{"compound": "Zr3Ge2SiN8", "space_group": "R3m", "method": "BEEF-vdW", "density of states within about 0.4 eV of the Fermi level [states/eV per atom]": 0.144}
{"compound": "triclinic V2Pt2S6TeSe", "space_group": "P1", "system": "ferromagnetically ordered", "method": "HSE06+D3(BJ)", "density of states within about 0.4 eV of the Fermi level [states/eV per atom]": 0.102, "spin polarisation near the Fermi level [%]": 26.40, "largest spin moment on one atom [μB]": 1.164}
{"compound": "trigonal Ti2FeF9", "space_group": "P-3m1", "method": "WC", "density of states within about 0.4 eV of the Fermi level [states/eV per atom]": 0.500, "spin polarisation near the Fermi level [%]": -90.90, "largest spin moment on one atom [μB]": 3.609}
{"compound": "RhSn4", "space_group": "P3121", "method": "r²SCAN+SOC", "density of states within about 0.4 eV of the Fermi level [states/eV per atom]": 0.287}
{"compound": "Cu5Al6", "space_group": "Immm", "method": "PBEsol+SOC", "density of states within about 0.4 eV of the Fermi level [states/eV per atom]": 0.275}
{"compound": "trigonal NbMo3Se6Te2", "space_group": "P3m1", "system": "pressure: 4 GPa", "method": "DFT (LDA)", "density of states within about 0.4 eV of the Fermi level [states/eV per atom]": 0.297}
{"compound": "orthorhombic CrMoPt2Ni12", "space_group": "Cmmm", "system": "+4.5% shear deformation between [001] and [010]", "method": "optB88-vdW", "density of states within about 0.4 eV of the Fermi level [states/eV per atom]": 1.392, "spin polarisation near the Fermi level [%]": 13.98, "largest spin moment on one atom [μB]": 1.627}
{"compound": "tetragonal Hf4Pd2AgAu5", "space_group": "I4mm", "system": "I4mm atomic arrangement with 50% mixed pairs", "method": "DFT-PBEsol", "density of states within about 0.4 eV of the Fermi level [states/eV per atom]": 0.331, "energy relative to the I4mm order with 40% unlike pairs [meV/atom]": -3.337}
{"compound": "tetragonal NiIn5", "space_group": "I4/mcm", "method": "DFT-r2SCAN", "density of states within about 0.4 eV of the Fermi level [states/eV per atom]": 0.325}
{"compound": "monoclinic NbVMo4", "space_group": "P2_1/m", "system": "biaxial ε_∥ = +1.2%, (001) plane", "method": "DFT-HSE06", "density of states within about 0.4 eV of the Fermi level [states/eV per atom]": 0.446, "energy relative to the unstrained cell [meV/atom]": 5.295, "mean in-plane stress, positive in tension [GPa]": 4.643}
{"compound": "trigonal NbMoTe4", "space_group": "P-3m1", "system": "biaxial ε_∥ = +2%, (0001) plane", "method": "DFT-HSE06", "density of states within about 0.4 eV of the Fermi level [states/eV per atom]": 0.343}
{"compound": "triclinic C10H8Cl2AgI2N2", "space_group": "P-1", "system": "biaxial ε_∥ = -3.6%, (001) plane", "method": "HSE06+D3(BJ)", "density of states within about 0.4 eV of the Fermi level [states/eV per atom]": 0.098, "energy relative to the unstrained cell [meV/atom]": 3.196, "mean in-plane stress, positive in tension [GPa]": -1.163}